DFT-PBEsol gives InFe₆Ge (P4/mmm) a volume of 12.3 Å³ per atom.

optB88-vdW predicts that Ti2VO6 (Pnnm) (remark: doubtful: it includes the strain energy of another functional's geometry) has a formation energy from the elements of -3.10 eV atom⁻¹.

DFT-HSE06 predicts that a (010)-oriented SnPd₅ surface (C2/m) (8.0 Å film) has a mean density of states in a window of roughly ±0.2 eV centred on EF of 0.369 states/eV per atom.

MACE-MPA-0 (machine-learned potential) gives IrCoTa₂Ge₂ (Cmm2) a volume of 17.5 Å³ per atom.